Computed values

With transition-state theory on optB88-vdW//r2SCAN+rVV10, we obtain for tetrakis(tert-butoxo)hafnium adsorbed on a full inhibitor layer of trimethoxy(propyl)silane (bound by Si(nPr)(OMe)3 + H* → SiC5H13O2* + CH4O; 2.8 per nm²), less one molecule per cell, on a-SiO2 with an OH site density of 4.1 sites/nm² (1.45 nm² supercell) (remark: not checked against measurements; crowded by its periodic images; one patch of a glass that a learned potential made; the slab has a lower form; with estimated vibrations) a Arrhenius activation energy of molecular desorption (250 °C) of 1.29 eV, a log10 of the rate constant of molecular desorption in s⁻¹ (150 °C) of 5.4, a log10 of the rate constant of molecular desorption in s⁻¹ (250 °C) of 8.4 and a log10 of the rate constant of molecular desorption in s⁻¹ (350 °C) of 10.3.
With transition-state theory on rev-vdW-DF2//r2SCAN+rVV10, we obtain for isopropoxodimethylaluminium adsorbed on a full inhibitor layer of aniline (bound by aniline → C6H6N* + ½ H2; 2.0 per nm²) on bare tungsten(110) (1.48 nm² supercell) (remark: not checked against measurements; with estimated vibrations) a Arrhenius activation energy of molecular desorption (250 °C) of 1.40 eV, a log10 of the rate constant of molecular desorption in s⁻¹ (150 °C) of 3.1, a log10 of the rate constant of molecular desorption in s⁻¹ (250 °C) of 6.4 and a log10 of the rate constant of molecular desorption in s⁻¹ (350 °C) of 8.5.